First-principles data

[revTPSS] NbRu2IrO8 in Cmm2: electronic density of states near the Fermi level (within about 0.4 eV) = 0.466 states/eV per atom
[DFT-r2SCAN] Sc2Mo4Al3C3 in Cmcm: electronic density of states near the Fermi level (within about 0.4 eV) = 0.550 states/eV per atom
[DFT-PBEsol] SnSiGe8C2 in Cm, (010)-plane biaxial strain: +0.8%: electronic density of states near the Fermi level (within about 0.4 eV) = 0.108 states/eV per atom, elastic strain energy = 1.379 meV per atom, ⟨σ∥⟩ (tension positive) = 1.450 GPa
[GFN1-xTB (tight binding)] NbMo2WSe8 in Pmm2, (010)-plane biaxial strain: +0.75%: electronic density of states near the Fermi level (within about 0.4 eV) = 0.389 states/eV per atom, elastic strain energy = 1.141 meV per atom, ⟨σ∥⟩ (tension positive) = 1.149 GPa
[DFT-PBE] Li4GaBSb2 in R-3m, at 1.5 GPa: electronic density of states near the Fermi level (within about 0.4 eV) = 0.224 states/eV per atom
[optB88-vdW] MnFe2Pd3Ni6 in Pmm2, (001)-plane biaxial strain: +0.8%: electronic density of states near the Fermi level (within about 0.4 eV) = 0.862 states/eV per atom, spin polarization around the Fermi energy = -43.97 %, maximum atom-resolved spin moment = 3.482 Bohr magnetons
[r2SCAN+SOC] Ti8Mo4CN3 in P-3m1: electronic density of states near the Fermi level (within about 0.4 eV) = 0.833 states/eV per atom
[DFT-r2SCAN] Ti5NbN6 in C2/m: electronic density of states near the Fermi level (within about 0.4 eV) = 0.406 states/eV per atom